formula & symmetry & case & theory & remark & isotropic part of the ⁹³Nb hyperfine tensor [MHz] \\
\hline
beta-Si₃N₄ & - & point defect Nb_{Si}, charge -1, spin 1, about Cs symmetry, nucleus: Nb with 5 N at 1.96 to 2.60 Å, part of the defect and with the most spin & PBEsol on HSE06 geometries & transition-metal guests' couplings missed their lab check; much of the isotropic part may be the PAW potential's error; the PAW potential put a test molecule's isotropic part far off; the orbital term is left out, and may be large & -100 \\
baddeleyite (ZrO₂) & - & Nb_{Zr}-Hᵢ associate, charge -1, spin 1/2, about C1 symmetry, nucleus: Nb with 1 H at 1.77 Å and 7 O at 2.08 to 2.34 Å, part of the defect and with the most spin & DD-PBE0 on HSE06 geometries & transition-metal guests' couplings missed their lab check; much of the isotropic part may be the PAW potential's error; the PAW potential put a test molecule's isotropic part far off; the orbital term is left out, and may be large & -291 \\
baddeleyite-type HfO₂ & - & Lu_{Hf}-Nb_{Hf} associate, charge -1, spin 1/2, about C1 symmetry, nucleus: Nb with 7 O at 2.00 to 2.27 Å, part of the defect and with the most spin & HSE06 & transition-metal guests' couplings missed their lab check; much of the isotropic part may be the PAW potential's error; the PAW potential put a test molecule's isotropic part far off; the orbital term is left out, and may be large & -253 \\
alpha-Al₂O₃ & R-3c & point defect Nb_{Al}, charge -1, spin 3/2, about C3 symmetry, nucleus: Nb with 6 O at 2.11 to 2.16 Å, part of the defect and with the most spin & DD-PBE0 on HSE06 geometries & transition-metal guests' couplings missed their lab check; much of the isotropic part may be the PAW potential's error; the PAW potential put a test molecule's isotropic part far off; the orbital term is left out, and may be large & -279 \\